DFT results

Within ωB97X-D3(BJ), the product complex of the gas-phase ligand exchange AlH(C2H5)2 + AlH3 → AlH2(C2H5) + AlH2(C2H5) (spin singlet) is found to have an entropy at 298 K and 1 bar relative to the separated reactants of -167.1 J/(mol K), a Al-Al distance (additional bond between the two reactants) of 2.60 Å, a Al-Al Mayer bond order (additional bond between the two reactants) of 0.35, a Al-H distance (additional bond between the two reactants) of 1.74 Å, a Al-H Mayer bond order (additional bond between the two reactants) of 0.47 and a total Hirshfeld charge on the first reactant's atoms of 0.01 e. an intermediate of the gas-phase silylation Hf(N(CH3)2)4 + SiHCl3 → Hf(N(CH3)2)3(SiCl3) + HN(CH3)2 (singlet, whose only reacting bonds are the old Hf-N and the new H-N, off the path) was studied in ωB97X-D3(BJ), where its entropy at 298 K and 1 bar relative to the separated reactants equals -202.0 J/(mol K), its Hf-Cl distance (additional bond between the two reactants) equals 2.75 Å and its total Hirshfeld charge on the first reactant's atoms equals 0.11 e.